r²SCAN with spin–orbit coupling gives conduction electrons in monoclinic ordered Zr0.5Ti0.5Se2 (P2/m) (remark: The undoped crystal's own electrons and holes change the coefficient by 10 μV/K or more up to 10²⁰ per cm³ at 300 K, up to 10²⁰ at 600 K and up to 10²¹ at 900 K, and the second set's often at heavier doping and lower temperature too. Those values, of which some even have their sign reversed, hang on the overlap, and on giving electrons and holes the same relaxation time. r2SCAN can close a real gap. HSE06 gives these bands a gap of 0.23 eV) a (PF/τ)_max (300 K, abs(S) ≥ 100 μV/K) of 15 ×10¹⁰ W/(m K² s).
HSE06 with spin–orbit coupling predicts that electrons in Ag3Bi3SnSe8 (R-3m) has a (PF/τ)_max (300 K, abs(S) ≥ 100 μV/K) of 10 ×10¹⁰ W/(m K² s).